Computed values

MoP [No. 187], unsupported (11-20) film with a thickness of 1.13 nm, made, 7 atomic layers, with 5.6 O atoms/nm² adsorbed in an ordered layer on the top face | DFT-r2SCAN (remark: not checked against measurements; magnetic here, unlike the bulk, perhaps spuriously) | adsorption energy per O atom (against ½ O2, negative if bound, without zero-point energy) -3.41 eV
CuAl₂ [No. 140], unsupported (101) film with a thickness of 1.12 nm, made, 18 atomic layers, both faces Al-terminated and cut 0.34 Å above the next Cu layer, with 4.3 O atoms/nm² adsorbed in an ordered layer on the top face | RPBE on rescaled r2SCAN geometries (remark: not checked against measurements; for the clean film: partly reconstructed from the ideal cut) | adsorption energy per O atom (against ½ O2, negative if bound, without zero-point energy) -3.25 eV